r2SCAN run on V3Zn2N in P4132, neutral O interstitial, 24-atom cell finished: calculated energy separation between the highest filled and lowest empty states = 0.000 eV
rVV10 run on Ga4TeS3 in P3m1, Bi_Te defect, 1/4 substitution finished: calculated energy separation between the highest filled and lowest empty states = 0.000 eV
PBEsol run on Si2Se, Se_Si⁰ defect (next to 2 Se and 2 Si) in a sheet, periodic cell with 24 atoms finished: calculated energy separation between the highest filled and lowest empty states = 0.000 eV
HSE06 run on Zn3In2Ge3N8 in Pm, V_N⁰ defect (site 6 of 8), periodic cell with 32 atoms finished: calculated energy separation between the highest filled and lowest empty states = 0.000 eV
MS0 run on kesterite Cu2ZnGeS4 in I-4, Ir_Zn defect, 1/4 substitution finished: calculated energy separation between the highest filled and lowest empty states = 0.121 eV
r2SCAN run on monazite-type CaSeO4, Li_i⁰ defect, periodic cell with 24 atoms finished: calculated energy separation between the highest filled and lowest empty states = 1.401 eV
optPBE-vdW run on SrCaGe in P31m, Zr_Sr defect, 1/9 substitution finished: calculated energy separation between the highest filled and lowest empty states = 0.000 eV
PBEsol run on Si7Ge3Sn4 in P1, Sb_Sn defect (next to 1 Si and 3 Sn), 1/8 substitution finished: calculated energy separation between the highest filled and lowest empty states = 0.000 eV
LDA run on Ba2ZnSn in Fm-3m finished: calculated energy separation between the highest filled and lowest empty states = 0.000 eV
PBEsol run on B4P2AsSb in R3m, V_P⁰ defect (site 2 of 2), periodic cell with 72 atoms (remark: doubtful: the moment doesn't fit the electron count, so bands are partly filled on this k-mesh) finished: calculated energy separation between the highest filled and lowest empty states = 0.000 eV
B3LYP run on K2CdPbO4 in P2/m finished: calculated energy separation between the highest filled and lowest empty states = 2.452 eV
r²SCAN+rVV10 run on Sn2GeSi11 in Cm, In_Sn defect (site 1 of 2), 1/6 substitution finished: calculated energy separation between the highest filled and lowest empty states = 0.000 eV
mBEEF run on InGa5AlSb7 in Cm, Sn_Sb defect (site 4 of 7), 1/21 substitution finished: calculated energy separation between the highest filled and lowest empty states = 0.000 eV
rVV10 run on Ga7AlTe4Se4 in P3m1 finished: calculated energy separation between the highest filled and lowest empty states = 0.046 eV
PBEsol+SOC run on Cs2PdSb2 in C2/c, Ir_Pd defect, 1/6 substitution finished: calculated energy separation between the highest filled and lowest empty states = 0.124 eV
WC run on Ga8NP7 in R3, V_P⁰ defect (site 3 of 3), periodic cell with 32 atoms finished: calculated energy separation between the highest filled and lowest empty states = 0.000 eV
r²SCAN+rVV10 run on CdZn4Se2Te3 in Cm, Bi_Te defect (next to 3 Cd and 1 Zn), 1/9 substitution (remark: doubtful: the moment doesn't fit the electron count, so bands are partly filled on this k-mesh) finished: calculated energy separation between the highest filled and lowest empty states = 0.000 eV
HSE06+D3(BJ) run on GaS in R-3m, V substituting for S, 7.14% V finished: calculated energy separation between the highest filled and lowest empty states = 0.936 eV, net magnetic moment of the simulation cell (spin only) = 5 Bohr magnetons, maximum spin magnetic moment on a single atom = 3.178 Bohr magnetons
HSE06 run on Zn2Cr3GaSe8 in R-3m, Ga_i⁰ defect, periodic cell with 28 atoms (remark: not the ground state; doubtful: the moment doesn't fit the electron count, so bands are partly filled on this k-mesh) finished: calculated energy separation between the highest filled and lowest empty states = 0.000 eV, net magnetic moment of the simulation cell (spin only) = 18 Bohr magnetons, maximum spin magnetic moment on a single atom = 3.256 Bohr magnetons
PBEsol run on 24R-SiC in R3m, Cd substituting for Si (site 1 of 8), 12.5% Cd finished: calculated energy separation between the highest filled and lowest empty states = 0.000 eV
HSE06 run on Cd2Zn4S3Se3 in P3m1, Zn_Se⁰ defect (site 1 of 3), periodic cell with 48 atoms finished: calculated energy separation between the highest filled and lowest empty states = 0.118 eV
LDA run on chalcopyrite CdSnAs2 finished: calculated energy separation between the highest filled and lowest empty states = 0.020 eV
HSE06 run on SrGe2 in R-3m, As_Ge defect (site 1 of 2), 1/16 substitution finished: calculated energy separation between the highest filled and lowest empty states = 0.000 eV
LDA run on CsRbCdHgSb2 in P3m1 finished: calculated energy separation between the highest filled and lowest empty states = 0.000 eV